{"compound": "Eu1 Ge1 Li2", "space_group": "Pmmn, orthorhombic", "method": "r2SCAN", "magnetization M [μ_B/atom]": 1.75}
{"compound": "Co2 Ir1 Ni6", "space_group": "C2/m, monoclinic", "method": "r2SCAN", "magnetization M [μ_B/atom]": 1.02}
{"compound": "Rb3As2", "space_group": "C2/c", "method": "r²SCAN+rVV10", "magnetization M [μ_B/atom]": 0.20}
{"compound": "Co1 Cu2 La3 O9", "space_group": "P-3m1, trigonal", "method": "r²SCAN+U", "magnetization M [μ_B/atom]": 0.00}
{"compound": "Cl6 Cs2 Fe1 Pb1", "space_group": "Immm, orthorhombic", "method": "r²SCAN+U+rVV10", "magnetization M [μ_B/atom]": 0.00}
{"compound": "BaMnS3", "space_group": "P63/mmc", "method": "r2SCAN", "magnetization M [μ_B/atom]": 0.00}
{"compound": "Al1 Au1 Pd14", "space_group": "Amm2, orthorhombic", "method": "r2SCAN", "magnetization M [μ_B/atom]": 0.22}
{"compound": "Fe3PtP8", "space_group": "P2/m", "method": "r2SCAN", "magnetization M [μ_B/atom]": 0.00}
{"compound": "C10H18Cl2CoN6", "space_group": "P-1, triclinic", "method": "r²SCAN+rVV10", "magnetization M [μ_B/atom]": 0.00}
{"compound": "Nb1 Pt6 Rh2", "space_group": "C2/m, monoclinic", "method": "r2SCAN", "magnetization M [μ_B/atom]": 0.11}
{"compound": "Cl7 Li3 Mn2", "space_group": "Cmc21, orthorhombic", "method": "r²SCAN+U", "magnetization M [μ_B/atom]": 0.00}
{"compound": "O12 Os3 Tl2 U1", "space_group": "R-3m, rhombohedral", "method": "r2SCAN", "magnetization M [μ_B/atom]": 0.04}
{"compound": "Tl2PbNpS4", "space_group": "P2/m", "method": "r²SCAN+rVV10", "magnetization M [μ_B/atom]": 0.00}
{"compound": "Co1 Ge3 La2", "space_group": "P6/mmm, hexagonal", "method": "r2SCAN", "magnetization M [μ_B/atom]": 0.00}
{"compound": "Ba1 Cl6 Mn1 Tl2", "space_group": "P21/c, monoclinic", "method": "r²SCAN+U+rVV10", "magnetization M [μ_B/atom]": 0.50}
{"compound": "Ba1 Ir1 O2", "space_group": "Cmcm, orthorhombic", "method": "r2SCAN", "magnetization M [μ_B/atom]": 0.00}
{"compound": "As2 Co1 F12", "space_group": "P-1, triclinic", "method": "r²SCAN+U+rVV10", "magnetization M [μ_B/atom]": 0.00}
{"compound": "Ba1 Co3 La2 O9", "space_group": "P-3, trigonal", "method": "r²SCAN+U", "magnetization M [μ_B/atom]": 0.33}
{"compound": "Ir1 Np3 O12 Rb2", "space_group": "P1, triclinic", "method": "r²SCAN+U", "magnetization M [μ_B/atom]": 0.00}
{"compound": "Co1 Se5 Ta2", "space_group": "Cmcm, orthorhombic", "method": "r²SCAN+rVV10", "magnetization M [μ_B/atom]": 0.11}
{"compound": "As2 Co1 Sr1 V1", "space_group": "I-4m2, tetragonal", "method": "r2SCAN", "magnetization M [μ_B/atom]": 0.00}
{"compound": "K1 Np3 O12 Tl4", "space_group": "Im-3m, cubic", "method": "r2SCAN", "magnetization M [μ_B/atom]": 0.00}
{"compound": "V2CuGa", "space_group": "Pmmm", "method": "r2SCAN", "magnetization M [μ_B/atom]": 0.00}
{"compound": "Cr1 O4 Pt1", "space_group": "I41md, tetragonal", "method": "r2SCAN", "magnetization M [μ_B/atom]": 0.33}